Computed values

Q: What does r2SCAN + SOC give for Y3CuGeSe7 [P63]?
A: The spin splitting ΔE_VB is 120 meV and the spin splitting of the conduction band is 3 meV.

Task: estimate the r2SCAN + SOC result for Rb4PoS [R-3m, #166].
Answer: spin splitting ΔE_VB 0.00 meV, coefficient α of the SOC-induced valence-band spin splitting 0.00 eV Å, spin splitting of the conduction band 0.00 meV and conduction-band spin-splitting coefficient α 0.00 eV Å

Task: estimate the r2SCAN + SOC result for SrRh2O4 [Pmmn].
Answer: spin splitting ΔE_VB 0.00 meV, coefficient α of the SOC-induced valence-band spin splitting 0.00 eV Å, spin splitting of the conduction band 0.00 meV and conduction-band spin-splitting coefficient α 0.00 eV Å

Q: What does r2SCAN + SOC give for Ge8Te7Se [R3m, #160]?
A: The spin splitting ΔE_VB is 170 meV, the spin splitting of the conduction band is 11 meV and the conduction-band spin-splitting coefficient α is 0.35 eV Å.